Simulation summary

Calculations on the aqueous cleavage of the B-O bond of B(OH)2-OSi(OH)3 (a cluster model of borosilicate glass) by water (helped by H2PO4⁻) (3 additional explicit waters, etchant concentration 1 mol/L, associative mechanism, alternative to the lowest-energy path located) with LC-ωPBE-D3(BJ)/SMD//B3LYP-D4 (remark: this method missed its lab check) yield a Gibbs energy of activation at 25 °C taken as the largest increase from the reactants or any preceding minimum of 30.3 kJ mol⁻¹.

With ωB97M-V/SMD//B3LYP-D4, we obtain for Si-H bond cleavage in SiH(SiH$_3$)$_2$-H (Si cluster model) by aqueous F⁻ (plus 2 explicit H2O, etchant conc. 1 M, proceeding associatively) (remark: this method missed its lab check) a Gibbs energy of activation at 25 °C taken as the largest increase from the reactants or any preceding minimum of 109.7 kJ mol⁻¹, a log₁₀(k$_{TST}$/s⁻¹) per bond (25 °C, [etchant] = 1 M) of -6.4 and a dilute-limit log k at 25 °C (k = second-order Eyring rate constant per bond in M⁻¹ s⁻¹) of -6.4.

With PBE0-D3(BJ)/SMD//B3LYP-D4, we obtain for the aqueous cleavage of the Si-O bond of SiF2-O in the ring SiF2O(SiH2O)4 (a cluster model of SiO2) by HF (plus 3 explicit H2O, etchant conc. 1 M, proceeding associatively) (remark: this method missed its lab check) a Gibbs energy of activation at 25 °C taken as the largest increase from the reactants or any preceding minimum of 48.8 kJ mol⁻¹ and a log₁₀(k$_{TST}$/s⁻¹) per bond (25 °C, [etchant] = 1 M) of 4.2.

With ωB97M-V/C-PCM//B3LYP-D4, we obtain for Si–Si bond rupture in aqueous medium with HF$_2$⁻ as the etching species (silicon represented by the cluster Si(SiH$_3$)$_2$(OH)–SiH$_3$) (plus 6 explicit H2O, etchant conc. 1 M, proceeding associatively) (remark: this method missed its lab check) a Gibbs energy of activation at 25 °C taken as the largest increase from the reactants or any preceding minimum of 81.5 kJ mol⁻¹ and a log₁₀(k$_{TST}$/s⁻¹) per bond (25 °C, [etchant] = 1 M) of -1.5.